DFT results

- (11-20)-oriented BaMnP2S8 surface (No. 147), t_film = 8.7 Å: r2SCAN+rVV10 (remark: doubtful: the cell isn't fully relaxed) net magnetic moment 0.25 μB/atom
- BaSrZn6In (No. 156): GGA-PBEsol density of states within about 0.4 eV of the Fermi level 0.483 states/eV per atom, shear modulus (Hill average) 14.52 GPa, Young's modulus (Hill average) 39.58 GPa, highest zone-centre vibration of the computed cell 165.5 cm⁻¹, Poisson's ratio (Hill average) 0.363, longitudinal speed of sound in a polycrystal 3.262 km/s
- Ba6Ga2O (P21/c): r²SCAN lattice constant a 7.764 Å, lattice constant b 8.216 Å, lattice constant c 13.47 Å
- LaMnF5 (No. 15), neutral F vacancy defect (next to 1 La and 1 Mn), 28-atom host supercell: GGA-PBEsol (remark: not the ground state) largest spin moment on one atom 4.299 μB
- Ni3Au2In2 (No. 166): HSE06 density of states within about 0.4 eV of the Fermi level 0.398 states/eV per atom
- BaMg5Ga2 (No. 71): r2SCAN+SOC formation energy -0.26 eV/atom
- IrO2 (No. 136), substitutional As on the O site, substituted fraction x = 1/16: MACE-MPA-0 (machine-learned potential) substitution energy 3.91 eV
- TiAl3 (I4/mmm), Pt substituting for Al (site 4 of 5), 4.17% Pt: HISS density of states within about 0.4 eV of the Fermi level 0.319 states/eV per atom